Computed values

Compound & Space group & System & Functional & Remark & Result \\
\hline
MgO & Fm-3m & Pd on Mg's site, charge -1, spin 1/2, about D4h symmetry, nucleus: Mg with 6 O at 2.09 to 2.13 Å, 2.95 Å from the atom with the most spin, mean of 4 alike & PBEsol on HSE06 geometries & the isotropic part lacks core polarization & isotropic ²⁵Mg hyperfine coupling a 0.57 MHz; axial ²⁵Mg hyperfine coupling b (A∥ = a + 2b) -0.14 MHz \\
regular Ge-Ge bond near the nitrided GeO$_2$/Ge(001) interface & - & 1.1 Å into the Ge from interface 2, total charge 0, reaction: among the atoms of Ge-Ge + NH3, a step that breaks Ge-N, Ge-Ge and N-H and forms Ge-H, Ge-H, Ge-O and Ge-N & HSE06 + transition-state theory with a kT/h prefactor & one path at one site in one model; a more direct path may be much lower; an end point may not be fully relaxed; more than one step, with one saddle converged; not checked against measurements & log10 of the zero-point-corrected reverse rate per second (at 125 °C) 1.6; log10 of the zero-point-corrected reverse rate per second (at 400 °C) 6.5 \\
unfunctionalized RuAl(110) & - & ordered monolayer of the phosphonic acid C11H25O3P (R-PO(OH)2 → RPO3H* + ½ H2, R = undecyl), coverage 3.99 molecules nm⁻², 1 per surface cell & r2SCAN+rVV10 on rev-vdW-DF2 geometries & not checked against measurements; r2SCAN+rVV10's magnetism here may be an artefact & reaction energy per molecule (from the uncoated surface and the gas, negative if favourable) -2.87 eV; work function of the uncoated surface 4.80 eV \\
hydroxylated β-Ga$_2$O$_3$(010) with a terminal-OH coverage of 5.8 per nm² and a bridging-OH coverage of 5.8 per nm² & - & reaction O-InCl2* + H2O → O-InCl(OH)* + HCl (co-reactant's ligand exchange; following O-H* + InCl3 → O-InCl2* + HCl; the grafted In is bonded to one O and two OH of the surface), in-plane supercell area 1.37 nm² & HSE06-D3(BJ)//r2SCAN+rVV10 & r2SCAN+rVV10 missed its lab check on barriers; the barrier may be largely the molecule's release from another site & activation barrier (from the adsorbed state) 1.18 eV; transition-state energy (relative to the separated reactants) 0.40 eV; reverse barrier (from the adsorbed products) 0.23 eV; overall barrier (largest rise from any state to a later one, desorption included) 1.30 eV \\
amorphous In-Ga oxide (In:Ga = 1:2) & - & O atom (neighbours Ga at 1.88 Å (which has 5 O), Ga at 1.90 Å (4 O), Ga at 1.92 Å (4 O)), defect-free, quenched sample 4, 1 eV broadening, energy scale calibrated to ZnO's measured peak & r2SCAN with a full core hole & not checked against measurements; a learned potential made the glass & peak cross-section of the O K-edge absorption (1st of 4 peaks) 1.30 Mb; peak cross-section of the O K-edge absorption (2nd of 4 peaks) 0.90 Mb; peak cross-section of the O K-edge absorption (3rd of 4 peaks) 0.72 Mb; peak cross-section of the O K-edge absorption (4th of 4 peaks) 0.38 Mb \\
product complex of the gas-phase ligand exchange VOCl3 + Al(N(CH3)2)3 → VO(N(CH3)2)Cl2 + Al(N(CH3)2)2Cl & - & singlet state & ωB97X-D3(BJ) & - & V-Cl distance (bond that the reaction breaks) 4.63 Å; V-Cl Mayer bond order (bond that the reaction breaks) 0.00; Al-N distance (bond that the reaction breaks) 1.93 Å; Al-N Mayer bond order (bond that the reaction breaks) 0.62; V-N distance (bond that the reaction forms) 2.07 Å; V-N Mayer bond order (bond that the reaction forms) 0.67 \\
monoclinic HfO2 & P21/c & S on O's site next to Y on Hf's site, charge 0, spin 1/2, on the O site with 3 Hf at a mean 2.08 Å, about C1 symmetry, nucleus: Hf with 7 O at 2.06 to 2.27 Å and 1 S at 2.76 Å, 2.76 Å from the atom with the most spin & DD-PBE0 on HSE06 geometries & this charge is never the stable one & net spin on the atom (in its Voronoi cell) -0.006 electrons \\
Si (elemental silicon) & #227 & interstitial calcium atom at the Frank partial dislocation bounding an extrinsic stacking fault, Burgers vector 1/3⟨111⟩, line along ⟨110⟩, fault plane (111), core structure: 5/7 ring, with every atom fourfold, one defect per 15.4 Å of line & dielectric-dependent r2SCAN hybrid on r2SCAN geometries & the same calculation in r2SCAN missed its lab check & binding energy to the dislocation (positive if they attract, charge +2) 1.94 eV \\
reaction CO* → C* + O* on Si-terminated ZrSi2(021) (axes c < a < b) & - & - & harmonic transition-state theory on rev-vdW-DF2 & this method missed its lab check on barriers & log10 of the forward rate constant in s⁻¹ (200 °C) 2.7; log10 of the forward rate constant in s⁻¹ (300 °C) 4.3; log10 of the forward rate constant in s⁻¹ (400 °C) 5.4; log10 of the backward rate constant in s⁻¹ (300 °C, per site at unit coverages) -10.5; log10 of the reaction probability per collision from the gas (300 °C) -1.9 \\
Al$_3$Ni$_2$ & #164 & interstitial B atom, other low-energy configuration (not the ground-state site), B next to 3 Ni and 4 Al, Al host atoms pushed off lattice sites, d = 1.22 Å to nearest ideal Al site & DFT-r2SCAN & - & vibrational energy ħω of B in the fixed host (lowest of three modes) 47 meV; vibrational energy ħω of B in the fixed host (middle of three modes) 47 meV; vibrational energy ħω of B in the fixed host (highest of three modes) 57 meV \\
outward diffusion of O at the Si-terminated MnP-type RhSi(011) surface & - & axes b < a < c, weakest-bound atom of a 5.1 O atoms/nm² adlayer (4 per cell), rest left on the surface, from its most stable site within 2.15 Å below the surface to its most stable surface site & RPBE + harmonic transition-state theory on rescaled rev-vdW-DF2 geometries and vibrations & not checked against measurements; the saddle leads to a state with a displaced host atom & log10 of the rate constant in s⁻¹ (200 °C) 8.0; log10 of the rate constant in s⁻¹ (300 °C) 8.8; log10 of the rate constant in s⁻¹ (400 °C) 9.4 \\
PdSi (palladium monosilicide) & #62 & self-supporting film (orientation (100), thickness 1.12 nm), 16-atomic-layer slab, both surfaces Si-terminated, unrelaxed spacing of 0.97 Å to the subsurface Pd layer, T = 300 K, transport along [001] & RPBE on rescaled r2SCAN geometries & not checked against measurements & ballistic conductance per width 5.23 G₀/nm; ballistic conductance per cross-sectional area 0.359 ×10¹⁵ S/m²; ratio to the bulk's ballistic conductance per area 0.812; ratio to the bulk's conductivity (at the same constant relaxation time) 0.410 \\
second transition state for Ge–O bond cleavage in Ge(OGeH$_3$)(OH)$_2$-OGeH$_3$ (GeO$_2$ cluster model) by H$_3$PO$_4$ in aqueous solution & - & 3 further explicit waters, etchant at 1 mol/L, associative path; at this point: Ge-O breaks & B3LYP-D4/C-PCM & - & Ge-O distance (bond to the leaving group) 2.619 Å; magnitude of the imaginary frequency 72 cm-1 \\
AuSn & P63/mmc & NiAs-type structure, in shear on (0001) along [2-1-10], other stresses relaxed & DFT-r2SCAN & - & distance between the Au-Sn neighbours that the load stretches most (at 0% shear strain) 2.880 Å; distance between the Au-Sn neighbours that the load stretches most (at 1.4% shear strain) 2.895 Å; distance between the Au-Sn neighbours that the load stretches most (at 3.5% shear strain) 2.919 Å; distance between the Au-Sn neighbours that the load stretches most (at 7% shear strain) 2.963 Å; distance between the Au-Sn neighbours that the load stretches most (at 10.5% shear strain) 3.010 Å; distance between the Au-Sn neighbours that the load stretches most (at 14% shear strain) 3.061 Å \\
the aqueous cleavage of the Si-Si bond of SiH2F-SiH3 (a cluster model of silicon) by F⁻ & - & 3 further explicit waters, etchant at 1 mol/L, associative path & ωB97M-V/SMD//B3LYP-D4 & this method missed its lab check; rough, as its top isn't a saddle & log10 of the Eyring rate per bond in s⁻¹ (25 °C, 1 mol/L of etchant) 2.6; log10 of the second-order Eyring rate constant per bond in L mol⁻¹ s⁻¹ (25 °C, dilute limit) 3.0 \\
SiH2Cl2 adsorbed on Si-terminated C54-TiSi2(111) precovered with 3.9 (Cp) per nm² & - & 1.82 nm² cell & rev-vdW-DF2 & this method missed its lab check on clean surfaces; an adsorbed state may be short-lived; the layer has a lower arrangement that the search missed; the clean surface's cell may differ in width; it binds differently on the clean surface & change in adsorption energy from the clean surface (positive if weaker) 0.11 eV \\